formula	symmetry	method	result
Ca<sub>2</sub>Pt<sub>6</sub>AlB	R-3m	r2SCAN meta-GGA	Pt 5d electron count per atom (filled states) 9.1; mean energy of the filled platinum 5d states measured from the Fermi level -3.15 eV; Al 3p electron count per atom (filled states) 2.4; mean energy of the filled aluminum 3p states measured from the Fermi level -3.58 eV; B 2p electron count per atom (filled states) 2.7; mean energy of the filled boron 2p states measured from the Fermi level -5.18 eV
C21H14INO2S	P-1	r2SCAN+rVV10	N 2p electron count per atom (filled states) 3.6; barycentre of the filled part of the N 2p band referenced to the valence band edge E<sub>v</sub> -3.79 eV; S 3p electron count per atom (filled states) 1.6; barycentre of the filled part of the S 3p band referenced to the valence band edge E<sub>v</sub> -7.62 eV; I 5p electron count per atom (filled states) 4.9; barycentre of the filled part of the I 5p band referenced to the valence band edge E<sub>v</sub> -1.52 eV
Y<sub>3</sub>Ga<sub>2</sub>Sn<sub>2</sub>	Immm	r2SCAN meta-GGA	Y 4d electron count per atom (filled states) 2.1; mean energy of the filled yttrium 4d states measured from the Fermi level -1.82 eV; Ga 4s electron count per atom (filled states) 1.0; mean energy of the filled gallium 4s states measured from the Fermi level -7.24 eV; Ga 4p electron count per atom (filled states) 2.4; mean energy of the filled gallium 4p states measured from the Fermi level -3.11 eV
Rb<sub>3</sub>Mn<sub>2</sub>SnF<sub>9</sub>	P-3m1	r2SCAN+U	Sn 5p electron count per atom (filled states) 0.7; barycentre of the filled part of the Sn 5p band referenced to the valence band edge E<sub>v</sub> -5.67 eV; F 2p electron count per atom (filled states) 5.7; barycentre of the filled part of the F 2p band referenced to the valence band edge E<sub>v</sub> -4.64 eV
HfCrGe	Pnma	r2SCAN meta-GGA	Hf 5d electron count per atom (filled states) 3.1; mean energy of the filled hafnium 5d states measured from the Fermi level -2.28 eV; Cr 3d electron count per atom (filled states) 5.0; mean energy of the filled chromium 3d states measured from the Fermi level -1.99 eV; Ge 4s electron count per atom (filled states) 1.3; mean energy of the filled germanium 4s states measured from the Fermi level -9.48 eV
PbTcO4	P21/c	r2SCAN meta-GGA	Pb 6s electron count per atom (filled states) 1.8; mean energy of the filled lead 6s states measured from the Fermi level -7.27 eV; Pb 6p electron count per atom (filled states) 0.8; mean energy of the filled lead 6p states measured from the Fermi level -5.55 eV; Tc 4d electron count per atom (filled states) 4.4; mean energy of the filled technetium 4d states measured from the Fermi level -6.27 eV
LiAc<sub>2</sub>TcO<sub>6</sub>	P2<sub>1</sub>/c	r2SCAN meta-GGA	Ac 6d electron count per atom (filled states) 1.0; barycentre of the filled part of the Ac 6d band referenced to the valence band edge E<sub>v</sub> -4.01 eV; Ac 5f electron count per atom (filled states) 0.4; barycentre of the filled part of the Ac 5f band referenced to the valence band edge E<sub>v</sub> -3.51 eV; Tc 4d electron count per atom (filled states) 4.5; barycentre of the filled part of the Tc 4d band referenced to the valence band edge E<sub>v</sub> -4.41 eV
Sr2LaIrO6	R-3	r2SCAN meta-GGA	La 5d electron count per atom (filled states) 1.3; mean energy of the filled lanthanum 5d states measured from the Fermi level -3.81 eV; La 4f electron count per atom (filled states) 0.3; mean energy of the filled lanthanum 4f states measured from the Fermi level -2.79 eV; Ir 5d electron count per atom (filled states) 6.3; mean energy of the filled iridium 5d states measured from the Fermi level -4.57 eV
ZrNi2Si2	P4/nmm	r2SCAN meta-GGA	Zr 4d electron count per atom (filled states) 3.2; mean energy of the filled zirconium 4d states measured from the Fermi level -2.71 eV; Ni 3d electron count per atom (filled states) 8.9; mean energy of the filled nickel 3d states measured from the Fermi level -2.82 eV; Si 3p electron count per atom (filled states) 3.0; mean energy of the filled silicon 3p states measured from the Fermi level -4.31 eV
Ti5Fe7	P-3m1	r2SCAN meta-GGA	Ti 3d electron count per atom (filled states) 2.9; mean energy of the filled titanium 3d states measured from the Fermi level -1.91 eV; Fe 3d electron count per atom (filled states) 6.8; mean energy of the filled iron 3d states measured from the Fermi level -2.63 eV
Ca2Ni3IrSi4	P-4m2	r2SCAN meta-GGA	Ni 3d electron count per atom (filled states) 8.9; mean energy of the filled nickel 3d states measured from the Fermi level -2.38 eV; Ir 5d electron count per atom (filled states) 8.2; mean energy of the filled iridium 5d states measured from the Fermi level -3.70 eV; Si 3p electron count per atom (filled states) 3.2; mean energy of the filled silicon 3p states measured from the Fermi level -3.69 eV
AuAsO<sub>2</sub>	C2	r2SCAN+rVV10	Au 5d electron count per atom (filled states) 9.5; barycentre of the filled part of the Au 5d band referenced to the valence band edge E<sub>v</sub> -3.48 eV; As 4s electron count per atom (filled states) 1.0; barycentre of the filled part of the As 4s band referenced to the valence band edge E<sub>v</sub> -10.43 eV; As 4p electron count per atom (filled states) 1.7; barycentre of the filled part of the As 4p band referenced to the valence band edge E<sub>v</sub> -6.25 eV
Mg<sub>3</sub>IrPt<sub>2</sub>	Cmmm	r2SCAN meta-GGA	Ir 5d electron count per atom (filled states) 8.6; mean energy of the filled iridium 5d states measured from the Fermi level -2.06 eV; Pt 5d electron count per atom (filled states) 9.4; mean energy of the filled platinum 5d states measured from the Fermi level -3.24 eV
Sc<sub>2</sub>MoRu<sub>5</sub>B<sub>2</sub>	P4/mbm	r2SCAN meta-GGA	Sc 3d electron count per atom (filled states) 1.8; mean energy of the filled scandium 3d states measured from the Fermi level -2.17 eV; Mo 4d electron count per atom (filled states) 5.0; mean energy of the filled molybdenum 4d states measured from the Fermi level -3.22 eV; Ru 4d electron count per atom (filled states) 7.3; mean energy of the filled ruthenium 4d states measured from the Fermi level -2.60 eV
Pd<sub>2</sub>CuZn<sub>3</sub>	P-3m1	r2SCAN meta-GGA	Pd 4d electron count per atom (filled states) 9.6; mean energy of the filled palladium 4d states measured from the Fermi level -3.42 eV; Cu 3d electron count per atom (filled states) 9.8; mean energy of the filled copper 3d states measured from the Fermi level -3.19 eV; Zn 3d electron count per atom (filled states) 10; mean energy of the filled zinc 3d states measured from the Fermi level -7.58 eV
K<sub>3</sub>MgIn<sub>3</sub>Cl<sub>8</sub>	R-3m	r2SCAN+rVV10	K 3p electron count per atom (filled states) 6.0; barycentre of the filled part of the K 3p band referenced to the valence band edge E<sub>v</sub> -12.52 eV; In 5s electron count per atom (filled states) 1.9; barycentre of the filled part of the In 5s band referenced to the valence band edge E<sub>v</sub> -1.96 eV; In 5p electron count per atom (filled states) 0.7; Cl 3p electron count per atom (filled states) 5.7